DFT results

BiRuCeO in No. 129 by r²SCAN+SOC -> net spin moment 0.24 μB/atom
IrZrSr2O6 in No. 12 by DFT-LDA -> net spin moment 0.00 μB/atom
PtNO2F6 in Cmmm, +1.6% uniaxial strain along [010], other dimensions held by rev-vdW-DF2 -> net spin moment 0.10 μB/atom
RuGaF6 in R-3 by HSE -> net spin moment 0.12 μB/atom
RuCo4Cu4 in I4/mmm by r²SCAN -> net spin moment 1.02 μB/atom
wolframite-type MoMnO4 in No. 13, (001)-plane biaxial strain: -1.5% by LC-ωPBE -> net spin moment 0.83 μB/atom
Ni8N in No. 225, uniaxial strain ε = +0.5% along [001] by DFT-LDA -> net spin moment 0.23 μB/atom
Co2Y2O5 in No. 84 by HSE12s -> net spin moment 0.22 μB/atom
RuPbO3 in No. 194, in the unit cell of BaRuO3 by HSE -> net spin moment 0.27 μB/atom
CrAs2Se6 in No. 146, (0001)-plane biaxial strain: +2.4% by rev-vdW-DF2+SOC -> net spin moment 0.22 μB/atom
CrLaCl2F4 in No. 139, (001)-plane biaxial strain: +1% by HSE12s -> net spin moment 0.38 μB/atom
RuY2LiO6 in No. 12, pressurized to 5 GPa by HSE -> net spin moment 0.30 μB/atom